DFT results

Compound	Symmetry	System	Method	Remark	Result
tetragonal intermetallic Ca2ZrPd9	P4/mmm	neutral Zr_{Ca} center, 24 atoms per supercell	LDA	-	density of states within about 0.4 eV of the Fermi level 0.645 states/eV per atom
rhombohedral intermetallic Hf2ZrFe9	R-3m	Mo_{Zr} center, 1 out of 4	r²SCAN+rVV10	-	density of states within about 0.4 eV of the Fermi level 0.543 states/eV per atom; spin polarisation near the Fermi level -11.72 %; net spin moment of the cell 73.32 μB; largest spin moment on one atom 2.619 μB
tetragonal calcium rhodium germanide CaRhGe3	I4mm	-	rMS-RPBEl	-	density of states within about 0.4 eV of the Fermi level 0.366 states/eV per atom
hexagonal intermetallic MoAl5	P6_322	Au_{Mo} center, 1 out of 8	mBEEF	-	density of states within about 0.4 eV of the Fermi level 0.226 states/eV per atom
trigonal intermetallic Sr3RhIn3Sn2	P31m	neutral V_{Sn} center, 27 atoms per supercell	N12	doubtful: the average over energy may be far from the value at the Fermi level itself, and can even change the other way	density of states within about 0.4 eV of the Fermi level 0.581 states/eV per atom
monoclinic intermetallic Pt4Sn	C2/c	-	LDA	-	density of states within about 0.4 eV of the Fermi level 0.601 states/eV per atom
cubic Sb5Se8	F-43m	-	rev-vdW-DF2	-	density of states within about 0.4 eV of the Fermi level 0.228 states/eV per atom
tetragonal zirconium titanium nitride Zr5Ti2N7	I4/mmm	-	PBEsol	-	density of states within about 0.4 eV of the Fermi level 0.379 states/eV per atom
trigonal intermetallic Sc2ZrCo3	P-3m1	-	r2SCAN	-	density of states within about 0.4 eV of the Fermi level 0.403 states/eV per atom; spin polarisation near the Fermi level 34.00 %; largest spin moment on one atom 1.191 μB
monoclinic Hf8C3N4	C2/m	-	HISS	-	density of states within about 0.4 eV of the Fermi level 0.176 states/eV per atom
tetragonal intermetallic Pd4AuIn3	P4/mmm	neutral V_{In} center (site 3 of 3), 32 atoms per supercell	HSE12	-	density of states within about 0.4 eV of the Fermi level 0.294 states/eV per atom
tetragonal V4SbSe8	I-4m2	neutral vanadium-on-selenium antisite defect (7-fold site), 26 atoms per supercell	TASK	doubtful: a label or description may not fit the structure that was computed	density of states within about 0.4 eV of the Fermi level 0.462 states/eV per atom; spin polarisation near the Fermi level 76.43 %; net spin moment of the cell 16.87 μB; largest spin moment on one atom 2.183 μB